monoclinic FePaOsO6 in C2/c
functional: r2SCAN+U
other spins edge below the valence band top: 1.19 eV
other spins edge above the conduction band bottom: 1.62 eV

orthorhombic LaNiIn4 in Pmma
functional: r²SCAN
formation energy: -0.40 eV/atom

orthorhombic Ca3InAs3 in Pnma
functional: r2SCAN+rVV10
elastic constant (C11): 83.4 GPa
elastic constant (C12): 31.3 GPa
elastic constant (C13): 32.3 GPa
elastic constant (C22): 111 GPa
elastic constant (C23): 31.7 GPa
elastic constant (C33): 70.3 GPa

rhombohedral HgNi2TeO6 in R3
functional: r2SCAN+U
electron mass (in the ab plane): 0.30 m_e
electron mass (along c): 0.29 m_e

monoclinic rubidium tetraiodozincate (Rb2ZnI4) in P21/m
functional: r2SCAN+rVV10
hole mass (along b): 0.33 m_e
hole mass (at 7° from a): 5.0 m_e
hole mass (at 7° from the normal to the ab plane): 31 m_e

monoclinic TaNi2Te2Se in P21/m
functional: r2SCAN+rVV10
resistivity times mean free path along worst axis: 89.2 ×10⁻¹⁶ Ω m²

Ti2InC MAX phase
functional: r²SCAN
electrons per atom (filled shells, Ti 3d): 2.8
band centre from the Fermi level (filled shells, Ti 3d): -2.23 eV
electrons per atom (filled shells, In 5s): 1.2
band centre from the Fermi level (filled shells, In 5s): -5.44 eV
electrons per atom (filled shells, In 5p): 2.3
band centre from the Fermi level (filled shells, In 5p): -2.82 eV

triclinic C12H20 in P-1
functional: r2SCAN+rVV10
energy above hull: 68 meV/atom
cohesive energy: 4.48 eV/atom
density: 1.19 g/cm³

orthorhombic Ca3Fe2N4 in Imm2
functional: r2SCAN shifted to the HSE06 gap
refractive index at 589 nm (along a): 2.50
refractive index at 589 nm (along b): 3.41
refractive index at 589 nm (along c): 2.67

Zr9Mo4B in P63/mmc
functional: r²SCAN
mean Bader basin volume (Zr): 18.5 Å³
mean Bader basin volume (Mo): 22.7 Å³
mean Bader basin volume (B): 19.3 Å³

tetrachloromethane-III
functional: r2SCAN+rVV10
bulk modulus: 9 GPa

monoclinic Ca3Ga2Sn4 in C2/m
functional: r²SCAN
formation energy: -0.50 eV/atom

monoclinic Tl2PbHgO2 in P21/m
functional: r2SCAN+rVV10
electron effective mass: 0.23 m_e

PuVCl6 in C2/m
functional: r2SCAN+U+rVV10
magnetisation: 0.39 T
spin polarisation at Fermi level: 100 %

tetragonal CrPd4Cu3 in P4/mmm
functional: r²SCAN
mean Bader basin volume (Cr): 10.4 Å³
mean Bader basin volume (Pd): 16.2 Å³
mean Bader basin volume (Cu): 11.1 Å³

monoclinic FeU2Se5 in C2/c
functional: r²SCAN
elastic constant (C46): 0.4 GPa

orthorhombic Ti3VO8 in C222
functional: r2SCAN+U
Curie temperature: 2.4 K
mean field temperature: 3.3 K
Curie Weiss temperature: 3.3 K
magnon bandwidth: 3.0 meV
spin wave stiffness: 8.2 meV Å²
exchange stiffness: 0.02 pJ/m

Sc4HfIn5 in P4/mmm
functional: r²SCAN
mean Bader charge (Sc): 1.24 e
mean Bader charge (Hf): 0.81 e
mean Bader charge (In): -1.15 e

Co2FeGeO6 in R3
functional: r2SCAN+U
elastic constant (C15): -1.2 GPa

tetragonal Mn6NiPdN2 in P4/mmm
functional: r²SCAN
plasma frequency: 3.01 eV
rms Fermi velocity: 3.09 ×10⁵ m/s
resistivity times mean free path: 17.8 ×10⁻¹⁶ Ω m²
lowest plasma frequency: 2.33 eV
highest plasma frequency: 3.29 eV
resistivity times mean free path along best axis: 15.3 ×10⁻¹⁶ Ω m²

orthorhombic TaRh2Au in Pmmn
functional: r²SCAN
colour CIELAB (L*): 80
colour CIELAB (a*): 0.00
colour CIELAB (b*): 3
colour CIELAB (C*): 3

Y6AgTe3Se2 in C2/m
functional: r2SCAN+rVV10
mean Bader charge (Ag): -2.30 e
mean Bader charge (Y): 1.68 e
mean Bader charge (Te): -1.50 e
mean Bader charge (Se): -1.63 e

monoclinic RbHgSiTe3 in C2/m
functional: r2SCAN+rVV10
field gradient Vzz (Rb): 2.28 ×10²¹ V/m²
field gradient's asymmetry (Rb): 0.52
quadrupole coupling size (Rb): 7.36 MHz
highest NQR line (Rb): 3.84 MHz
field gradient Vzz (Si): -2.80 ×10²¹ V/m²
field gradient's asymmetry (Si): 0.13

Cu6IrO8Cl in Fm-3m, 193Ir Mössbauer spectrum
functional: r²SCAN
isomer shift against Ir metal (Ir): -1.19 mm/s

Zr2CSb in R-3m
functional: r²SCAN
interband ε2 (0.5 eV): 48
interband ε2 (0.75 eV): 41
interband ε2 (1 eV): 35
interband ε2 (1.25 eV): 19
interband ε2 (1.5 eV): 14
interband ε2 (2 eV): 17

Bi2ScAlO6 in P21/c
functional: r²SCAN
mean Bader basin volume (Bi): 16.6 Å³
mean Bader basin volume (Sc): 8.0 Å³
mean Bader basin volume (Al): 3.3 Å³
mean Bader basin volume (O): 12.5 Å³

La6Ir3Au in P21/m
functional: r²SCAN
states at the Fermi level: 0.61 per eV per atom

rhombohedral KV(SO4)2 in R-3
functional: r2SCAN with spin–orbit coupling
orbital moments (spins along c, V): -0.028 μB
orbital moments (spins along a, V): -0.035 μB

Sr3P6O6N8 in P-3
functional: r²SCAN
mean Bader basin volume (Sr): 17.2 Å³
mean Bader basin volume (P): 3.2 Å³
mean Bader basin volume (O): 15.1 Å³
mean Bader basin volume (N): 14.8 Å³

triclinic NaVTcS3 in P-1
functional: r²SCAN
calculated least direct gap: 0.27 eV

NaUO2(AsO4) in P-1
functional: r²SCAN
energy above hull: 0.0 meV/atom
cohesive energy: 5.35 eV/atom
density: 4.99 g/cm³
formation energy with spin-orbit coupling: -2.420 eV/atom

cubic HfMoCo4 in F-43m
functional: r²SCAN
wavelength (dip in reflectance): 520 nm
reflectance (dip in reflectance): 56 %